Simulation summary

tin(IV) oxide, nanosheet / SCAN / conduction band minimum below the vacuum level: 5.4 eV
In2SeS, nanosheet / WC (remark: doubtful) / conduction band minimum below the vacuum level: 4.3 eV
InGaTe2, nanosheet / LDA (remark: doubtful) / conduction band minimum below the vacuum level: 4.1 eV
Bi2Se2Te, sheet, -1.5% biaxial strain in its plane / HSE06@PBE / conduction band minimum below the vacuum level: 4.5 eV
SnSSe, sheet / PBE (remark: doubtful) / conduction band minimum below the vacuum level: 5.8 eV
ZrPtSe2Te2, sheet, +3% biaxial strain in its plane / r2SCAN (remark: doubtful) / conduction band minimum below the vacuum level: 4.6 eV
In6TeS5, sheet, -1.5% uniaxial strain along a shortest lattice vector / PBE (remark: doubtful) / conduction band minimum below the vacuum level: 4.3 eV
KF, sheet / WC / conduction band minimum below the vacuum level: 0.7 eV
BiSbSe2Te, sheet, +2% biaxial strain in its plane / LDA / conduction band minimum below the vacuum level: 5.1 eV
SnGeSb4Te8, sheet / HSE06 / conduction band minimum below the vacuum level: 4.2 eV
BiSbSTe2, nanosheet / PBEsol+D3(BJ) (remark: doubtful) / conduction band minimum below the vacuum level: 4.0 eV
gallium monoselenide, nanosheet, isotropic in-plane strain of +1.2% / PBEsol / conduction band minimum below the vacuum level: 4.0 eV
Sc2Se2Te, sheet / PBEsol (remark: doubtful) / conduction band minimum below the vacuum level: 5.0 eV
WSTe, nanosheet, isotropic in-plane strain of +0.5% / PBE (remark: doubtful) / conduction band minimum below the vacuum level: 3.1 eV
SnGeS2, nanosheet, using the SnGeSe2 cell parameters / HSEsol (remark: doubtful) / conduction band minimum below the vacuum level: 3.6 eV
VSeTe, nanosheet / r2SCAN / conduction band minimum below the vacuum level: 5.0 eV